| Crystal | Symmetry | experiment | Method | Remark | Result |
|---|---|---|---|---|---|
| Ca3Al2P4 | C2/c | - | HSE | - | ε_∞ 7.42; refractive index 2.72; birefringence δ 0.125; reflectivity below the band gap 0.214; electronic polarizability α_e 32.6 Å³ per formula unit |
| palmierite-type Ba₃Nb₂O₈ | - | - | r²SCAN | has imaginary modes | ε_∞ 3.56; refractive index 1.89; birefringence δ 0.030; reflectivity below the band gap 0.094; electronic polarizability α_e 24.9 Å³ per formula unit; wavenumber of the highest-lying longitudinal polar phonon 873 cm-1 |
| InSiTe₃ | C2/m | - | r2SCAN and r2SCAN+rVV10 | - | ε_∞ 10.3; vibrational part of the static dielectric constant 5.74; refractive index 3.21; birefringence δ 0.757; reflectivity below the band gap 0.275; electronic polarizability α_e 28.6 Å³ per formula unit |
| Hf₂FePtSb₂ | I-42d | - | HSE | - | ε_∞ 15.7; refractive index 3.97; birefringence δ 0.039; reflectivity below the band gap 0.357; electronic polarizability α_e 23.6 Å³ per formula unit |
| dicalcium cuprate (Ca₂CuO₃) | Immm | - | HSE | - | ε_∞ 4.16; refractive index 2.04; birefringence δ 0.300; reflectivity below the band gap 0.117; electronic polarizability α_e 9.12 Å³ per formula unit |
| Sr2NiTeO6 | Fm-3m | - | HSE | - | ε_∞ 3.78; refractive index 1.94; birefringence δ 0.000; reflectivity below the band gap 0.103; electronic polarizability α_e 14.2 Å³ per formula unit |
| HgAsP | R3m | - | HSE | - | ε_∞ 13.3; refractive index 3.64; birefringence δ 0.627; reflectivity below the band gap 0.324; electronic polarizability α_e 14.3 Å³ per formula unit |
| Ta2O5 | C2 | Ta2O5 (phase not stated): electronic permittivity = 4.84 (from refractive index squared), refractive index = 2.24 (single crystal, at 514.5 nm) | r²SCAN | has imaginary modes | ε_∞ 5.49; refractive index 2.34; birefringence δ 0.340; reflectivity below the band gap 0.161; electronic polarizability α_e 11.2 Å³ per formula unit; wavenumber of the highest-lying longitudinal polar phonon 831 cm-1 |